Within PBEsol, the silver indium ditelluride(11-20) surface in R3m (thickness t = 4.6 Å) is found to have an average nearest-neighbor distance ⟨d_NN⟩ of 2.712 Å, a separation of the film's two opposite outermost atomic planes of 3.268 Å and a closest atom–atom distance of 2.685 Å.
the GaAl5(100) surface in C2/m (thickness t = 12.0 Å) was studied in PBEsol, where its average nearest-neighbor distance ⟨d_NN⟩ equals 2.796 Å, its separation of the film's two opposite outermost atomic planes equals 10.15 Å and its closest atom–atom distance equals 2.789 Å.
the FeCoNi(11-20) surface in P3m1 (thickness t = 3.7 Å) was studied in PBEsol, where its average nearest-neighbor distance ⟨d_NN⟩ equals 2.329 Å, its separation of the film's two opposite outermost atomic planes equals 2.372 Å and its closest atom–atom distance equals 2.203 Å.
the Hf2TiCN2(10-10) surface in P-3m1 (thickness t = 5.5 Å) was studied in PBE, where its average nearest-neighbor distance ⟨d_NN⟩ equals 2.033 Å, its separation of the film's two opposite outermost atomic planes equals 4.179 Å and its closest atom–atom distance equals 1.925 Å.
the FeSi-type RuGe(001) surface (thickness t = 4.8 Å) was studied in PBEsol, where its average nearest-neighbor distance ⟨d_NN⟩ equals 2.393 Å, its separation of the film's two opposite outermost atomic planes equals 3.077 Å and its closest atom–atom distance equals 2.393 Å.
Within PBE, the (001) surface of TiB in Pnma (9.1 Å film) is found to have an average nearest-neighbor distance ⟨d_NN⟩ of 2.025 Å, a separation of the film's two opposite outermost atomic planes of 8.044 Å and a closest atom–atom distance of 1.744 Å.
Within PBEsol, a (010)-oriented slab of PdIn2 (~7 Å thick ({100} of the parent tetragonal lattice), outermost In replaced by Ga) is found to have an average nearest-neighbor distance ⟨d_NN⟩ of 2.668 Å, a thickness excluding van der Waals radii of 4.895 Å and a nearest-neighbour distance from a substitution site to the rest of the slab of 2.805 Å.
A (100)-oriented slab of InGaAs2 (approximately 12 Å in thickness, {11-20}-oriented in the parent hexagonal frame, nitrogen in place of the outermost arsenic) was studied in PBEsol, where its average nearest-neighbor distance ⟨d_NN⟩ equals 2.313 Å, its thickness excluding van der Waals radii equals 10.34 Å and its nearest-neighbour distance from a substitution site to the rest of the slab equals 1.849 Å.
the InScO3(11-20) surface in R3c (thickness t = 10.9 Å) was studied in PBE, where its average nearest-neighbor distance ⟨d_NN⟩ equals 2.063 Å, its separation of the film's two opposite outermost atomic planes equals 10.16 Å and its closest atom–atom distance equals 1.918 Å.
Within PBEsol, the LaMnSi2(001) surface in Cmcm (thickness t = 8.0 Å) is found to have an average nearest-neighbor distance ⟨d_NN⟩ of 2.510 Å, a separation of the film's two opposite outermost atomic planes of 6.232 Å and a closest atom–atom distance of 2.303 Å.
the HfTiSi2(010) surface in P21/m (thickness t = 7.4 Å) was studied in PBEsol, where its average nearest-neighbor distance ⟨d_NN⟩ equals 2.486 Å, its separation of the film's two opposite outermost atomic planes equals 5.729 Å and its closest atom–atom distance equals 2.365 Å.
Within PBEsol, the stannous sulfide(010) surface in Pnma (thickness t = 8.1 Å) is found to have an average nearest-neighbor distance ⟨d_NN⟩ of 2.555 Å, a separation of the film's two opposite outermost atomic planes of 5.909 Å and a closest atom–atom distance of 2.510 Å.